| Formula | Space group | System | Theory | Remark | Semilocal electron affinity [eV] | Semilocal ionisation energy [eV] | measured |
|---|---|---|---|---|---|---|---|
| monoclinic Hg<sub>2</sub>I<sub>3</sub>Te | P2<sub>1</sub>/c, #14 | (10-2) face | r²SCAN+rVV10 | - | 4.46 | 6.47 | - |
| Nd2Zr2O7 | Fd-3m | (211) surface | r²SCAN+rVV10 | a learned potential puts a cut that couldn't be used 0.43 J/m² lower; 4f levels left out | 1.87 | 5.91 | - |
| CdI2-type hafnium(IV) selenide | - | (0001) face | r²SCAN+rVV10 | - | 5.09 | 5.74 | - |
| orthorhombic silicon(IV) selenide | Fdd2, #43 | (111) face | r²SCAN+rVV10 | from the mean of two faces 0.5 eV apart | 3.49 | 6.04 | - |
| rhombohedral potassium metaborate | R-3c, #167 | (01-12) face | r²SCAN+rVV10 | about 1.4 eV more on a face of like energy | -0.32 | 4.52 | - |
| orthorhombic AsPSnZn | I2<sub>1</sub>2<sub>1</sub>2<sub>1</sub>, #24 | (110) face | r²SCAN+rVV10 | - | 4.38 | 5.17 | - |
| tetragonal barium hexafluoroarsenate | P-4m2, #115 | (001) face | r²SCAN+rVV10 | - | 4.33 | 11.00 | - |
| monoclinic Al<sub>2</sub>O<sub>11</sub>Te<sub>4</sub> | P2<sub>1</sub>/c, #14 | (10-2) face | r²SCAN+rVV10 | - | 2.54 | 5.72 | - |
| CuGa3As2Te2 | P-4m2 | (001) surface | r²SCAN+rVV10 | - | 3.93 | 4.48 | - |
| tetragonal Ga<sub>2</sub>MgN<sub>4</sub>Sn | I-42m, #121 | (110) face | r²SCAN+rVV10 | from the mean of two faces 1.2 eV apart | 4.18 | 5.82 | - |
| orthorhombic AlO<sub>6</sub>Y<sub>3</sub> | Cmc2<sub>1</sub>, #36 | (110) face | r²SCAN+rVV10 | - | 0.43 | 5.48 | - |
| Ba2CaMoO6 | Fm-3m | (100) surface | r²SCAN+rVV10 | edges about 0.4 eV deeper on a face of like energy | 2.73 | 5.23 | - |
| B1 barium monotelluride | - | (100) face | r²SCAN+rVV10 | - | 2.66 | 4.58 | BaTe (cubic, Fm-3m): electron affinity 1.43 eV (298 K), ionisation energy 4.8 eV (298 K, photoelectric threshold) |
| monoclinic CuNb<sub>3</sub>O<sub>8</sub> | C2/m, #12 | (111) face | r²SCAN+rVV10 | a learned potential puts a cut that couldn't be used 0.19 J/m² lower | 5.20 | 6.03 | - |
| trigonal BaMg<sub>2</sub>P<sub>2</sub> | P-3m1, #164 | (10-11) face | r²SCAN+rVV10 | - | 2.32 | 3.77 | - |
| monoclinic Mg<sub>2</sub>Te<sub>3</sub>Zn | Cc, #9 | (010) face | r2SCAN | - | 3.37 | 5.94 | - |